Simulation summary

| crystal | symmetry | method | remark | result |
|---|---|---|---|---|
| Sc₂AsPSe₈ | C2 | PBE0 | doubtful | theoretical minimum vertical band gap 1.630 eV |
| AgCa₂ | I4/mmm | BLYP | - | E_form -0.29 eV/atom |